DFT results

[HSE06] half-Heusler zirconium nickel tin, temperature: 300: κ_L along c at room temperature (HSE06, phonon BTE) = 18.15 W m-1 K-1 [experiment: thermal conductivity 11.14 W/(m K) (half-Heusler, 298 K)]
[HSE06] Ta5Nb3O12 [P1, no. 1]: net magnetization = 0.00 μB/atom
[PBEsol] VW3 [Fm-3m]: atomic volume = 15.0 Å3/atom
[an optimally tuned hybrid (PBE-based)] Si16BC14N [P-42m, no. 111]: tuned fraction of short-range exact exchange = 25.6 %, position variance ⟨r²⟩ − ⟨r⟩² of the tuning Wannier function = 1.98 Å²